Calculated properties

According to r2SCAN's bands fitted to HSE06's (with spin-orbit coupling), Ga2Al4O9 (space group C2/c) (temperature: 300, bands: hse06, carriers: holes, doping: 19) has a band gap of the bands used, in HSE06 with spin-orbit coupling of 6.27 eV.

At the r2SCAN's bands fitted to HSE06's (with spin-orbit coupling) level, Th3P4-type Th3As4 (temperature: 600, bands: hse06, carriers: electrons, doping: 19) shows a band gap of the bands used, in HSE06 with spin-orbit coupling of 0.44 eV.

According to r2SCAN's bands fitted to HSE06's (with spin-orbit coupling), Zn3Ga2Se6 (space group R3) has a band gap of the bands used, in HSE06 with spin-orbit coupling of 2.13 eV.

According to r2SCAN's bands fitted to HSE06's (with spin-orbit coupling), Be2PdS3 (space group P-4m2) has a band gap of the bands used, in HSE06 with spin-orbit coupling of 2.03 eV.

At the r2SCAN's bands fitted to HSE06's (with spin-orbit coupling) level, Li6BeO4 (space group Fd-3m) (temperature: 300, bands: hse06, carriers: holes, doping: 19) shows a band gap of the bands used, in HSE06 with spin-orbit coupling of 6.85 eV.

At the r2SCAN's bands fitted to HSE06's (with spin-orbit coupling) level, Li4ZnN2 (space group R-3m) shows a band gap of the bands used, in HSE06 with spin-orbit coupling of 2.06 eV.

At the r2SCAN's bands fitted to HSE06's (with spin-orbit coupling) level, Lu2MgSe4 (space group R-3m) (temperature: 300, bands: hse06, carriers: holes, doping: 19) shows a band gap of the bands used, in HSE06 with spin-orbit coupling of 2.53 eV.

At the r2SCAN's bands fitted to HSE06's (with spin-orbit coupling) level, Li3CuS2 (space group P-4m2) (temperature: 300, bands: hse06, carriers: holes, doping: 19) shows a band gap of the bands used, in HSE06 with spin-orbit coupling of 3.36 eV.

At the r2SCAN's bands fitted to HSE06's (with spin-orbit coupling) level, KGaSbH (space group P3m1) (temperature: 300, bands: hse06, carriers: electrons, doping: 19) shows a band gap of the bands used, in HSE06 with spin-orbit coupling of 1.28 eV.

At the r2SCAN's bands fitted to HSE06's (with spin-orbit coupling) level, Be3PdS4 (space group P4_2/mmc) (temperature: 300, bands: hse06, carriers: holes, doping: 19) shows a band gap of the bands used, in HSE06 with spin-orbit coupling of 2.77 eV.

According to r2SCAN's bands fitted to HSE06's (with spin-orbit coupling), SrPb3Ti4O12 (space group I4mm) (temperature: 300, bands: hse06, carriers: holes, doping: 19) has a band gap of the bands used, in HSE06 with spin-orbit coupling of 3.17 eV.

According to r2SCAN's bands fitted to HSE06's (with spin-orbit coupling), RbCuPdSe5 (space group P2_1/m) has a band gap of the bands used, in HSE06 with spin-orbit coupling of 1.75 eV.

According to r2SCAN's bands fitted to HSE06's (with spin-orbit coupling), CsLuCdTe3 (space group Cmcm) (temperature: 300, bands: hse06, carriers: electrons, doping: 19) has a band gap of the bands used, in HSE06 with spin-orbit coupling of 1.92 eV.

At the r2SCAN's bands fitted to HSE06's (with spin-orbit coupling) level, LiRhSeS (space group P3m1) (temperature: 300, bands: hse06, carriers: holes, doping: 19) shows a band gap of the bands used, in HSE06 with spin-orbit coupling of 1.65 eV.

At the r2SCAN's bands fitted to HSE06's (with spin-orbit coupling) level, Li2Zn2Se3 (space group R-3m) (temperature: 300, bands: hse06, carriers: holes, doping: 19) shows a band gap of the bands used, in HSE06 with spin-orbit coupling of 2.37 eV.

At the r2SCAN's bands fitted to HSE06's (with spin-orbit coupling) level, LaInI4 (space group C2/m) shows a band gap of the bands used, in HSE06 with spin-orbit coupling of 1.99 eV.

According to r2SCAN's bands fitted to HSE06's (with spin-orbit coupling), Au3NbTe4 (space group P-43m) (temperature: 300, bands: hse06, carriers: electrons, doping: 19) has a band gap of the bands used, in HSE06 with spin-orbit coupling of 1.50 eV.

According to r2SCAN's bands fitted to HSE06's (with spin-orbit coupling), olivine magnesium orthogermanate (temperature: 300, bands: hse06, carriers: electrons, doping: 19) has a band gap of the bands used, in HSE06 with spin-orbit coupling of 5.50 eV.

According to r2SCAN's bands fitted to HSE06's (with spin-orbit coupling), InSCl (space group P2_1/m) (temperature: 300, bands: hse06, carriers: electrons, doping: 19) has a band gap of the bands used, in HSE06 with spin-orbit coupling of 2.63 eV.

According to r2SCAN's bands fitted to HSE06's (with spin-orbit coupling), Li2CoRhS4 (space group P2/m) (temperature: 300, bands: hse06, carriers: holes, doping: 19) has a band gap of the bands used, in HSE06 with spin-orbit coupling of 1.83 eV.

At the r2SCAN's bands fitted to HSE06's (with spin-orbit coupling) level, LiCuIn2S4 (space group I-4) shows a band gap of the bands used, in HSE06 with spin-orbit coupling of 2.06 eV.

According to r2SCAN's bands fitted to HSE06's (with spin-orbit coupling), lead indium tantalate (space group R3) (temperature: 300, bands: hse06, carriers: holes, doping: 19) has a band gap of the bands used, in HSE06 with spin-orbit coupling of 3.79 eV.

According to r2SCAN's bands fitted to HSE06's (with spin-orbit coupling), Ge2TeSe (space group P6_3mc) (temperature: 600, bands: hse06, carriers: holes, doping: 19) has a band gap of the bands used, in HSE06 with spin-orbit coupling of 0.36 eV.

According to r2SCAN's bands fitted to HSE06's (with spin-orbit coupling), Cu2PdWSe4 (space group P-42m) (temperature: 300, bands: hse06, carriers: electrons, doping: 19) has a band gap of the bands used, in HSE06 with spin-orbit coupling of 1.36 eV.